Computed values

NaNb12C9S6 (P-31m) | r2SCAN | enthalpy of formation -0.91 eV per atom
In2Hf2Ta2N3 (P-3m1) | r2SCAN | enthalpy of formation -1.06 eV per atom
Cu3Pt2RhTe6 (P-31m) | r2SCAN+D4 | enthalpy of formation -0.14 eV per atom
La2SbF3 (P-3m1) | r2SCAN+rVV10 | enthalpy of formation -3.45 eV per atom
CuBe2InTe4 (I-42m) | HSE06+D3 | enthalpy of formation -0.35 eV per atom
RbIrGe (P4/nmm) | r2SCAN | enthalpy of formation -0.34 eV per atom
Ni3Pt7Si (Cmcm) | r2SCAN | enthalpy of formation -0.17 eV per atom
Mg2Pt2Sc2O9 (P-3c1) | HSE06 | enthalpy of formation -2.16 eV per atom
Y2Zr7O2N8 (R-3m) | r2SCAN | enthalpy of formation -2.12 eV per atom
Hg3(BF4)2F4 (R-3) | HSE06+D3 | enthalpy of formation -2.20 eV per atom
Co3NiAs8 (Cm) | r2SCAN | enthalpy of formation -0.27 eV per atom
LaY10Ta4TcO28 (P2) | r2SCAN | enthalpy of formation -3.54 eV per atom